Calculated properties

Hf1 Lu2 Mg1 O8 Rb4 (space group Pmma, orthorhombic) by r2SCAN+rVV10 => ΔE_f -2.9 eV per atom